## ZnMg₂Sc (I4/mmm)
r2SCAN meta-GGA results
magnetic moment: 0.00 μB per atom

## ScAu2In (Fm-3m)
r2SCAN meta-GGA results
heat of formation: -0.69 eV/atom

## Ca3LaCr2Ti2O12 (P1)
r2SCAN+U results
ρ: 4.83 g/cm^3
decomposition energy ΔEd (compound minus competing phases): 14 meV/atom

## Magnéli phase V5O9 (P-1)
r2SCAN meta-GGA results
maximum on-site magnetic moment: 1.29 Bohr magnetons
magnetic polarization J: 0.584 T
ferromagnetic stabilization energy relative to the lowest competing magnetic order: 18 meV per magnetic atom

## BaSm2CoO5 (Immm)
r2SCAN+U results
ρ: 7.33 g/cm^3
decomposition energy ΔEd (compound minus competing phases): -31 meV/atom

## AlFe₇ (Fm3̄m)
r2SCAN+DMFT at 600 K with a fixed double counting results
magnetic-ion contribution to the states at the poorer edge of the DMFT gap (0 if there is no gap or a wide band sets it): 0.00 %
mean persistent Fe moment (DMFT): 1.37 Bohr magnetons

## Cr₅P₄O₁₆ (P1̄)
HSE06 hybrid DFT results
heat of formation: -2.29 eV/atom

## PtFeSr₂O₆ (R3̄)
HSE06 hybrid DFT results
remark: the magnetic order is undecided
magnetic moment: 0.10 μB per atom

## YFe2Al2B (P4/mmm)
r2SCAN meta-GGA results
magnetic moment: 0.00 μB per atom

## scandium fluoride (ScF₃) (Pm3̄m)
r2SCAN meta-GGA results
ρ: 2.59 g/cm^3
crystal binding energy relative to isolated atoms: 5.92 eV/atom
observed: density 2.5 g/cm³, cohesive energy 5.86 eV per atom (heats of formation)

## Cu₂B₂Se₃S (C2)
r2SCAN meta-GGA results
shear modulus μ: 57 GPa
E: 144 GPa

## Rb2KMg3H9 (R-3m)
r2SCAN meta-GGA results
remark: the crystal is unstable
reaction energy for H₂ evolution: 0.86 eV per molecule

## Al₂Rh (Fd3̄m), (111) surface
r2SCAN meta-GGA results
surface energy per unit area: 1.69 J/m2

## ZrSeS (P2₁/m)
HSE06 hybrid DFT results
calculated direct band gap: 1.50 eV
calculated band gap in the presence of spin-orbit coupling: 1.18 eV
observed: ZrSeS (P-3m1): band gap 1.46 eV (single crystal, n-type, approximate)

## lakargiite (calcium zirconate), (010) surface
r2SCAN meta-GGA results
surface energy per unit area: 1.30 J/m2

## ZrHf₃N₄ (Pm3̄m)
r2SCAN meta-GGA results
mean atomic volume: 11.7 A^3/atom